Simulation summary

monoclinic β-Ga₂O₃ (C2/m) with 4.17% of the Ga atoms replaced by Te (1.6×10²¹ cm⁻³) (periodic array of neutral dopants, site beside 6 O, at the undoped r2SCAN lattice, site symmetry m, no spin-orbit coupling) was studied in DFT-r2SCAN (remark: not checked against measurements; another form is close in energy, and other methods may prefer it), where its calculated band center of the lowest spin-majority impurity band in the band gap, measured from the valence band maximum equals 0.92 eV, its calculated bottom of the lowest majority-spin impurity band in the gap, above the valence band edge equals 0.64 eV, its calculated upper edge of the lowest impurity band for majority spin in the forbidden gap relative to the valence-band top equals 1.01 eV, its occupancy f of the lowest majority-spin impurity band (IB) in the gap equals 100 %, its fraction on Te of the lowest majority-spin impurity band in the gap equals 23 % and its Te-neighbor fraction of the lowest majority-spin IB in the gap equals 62 %.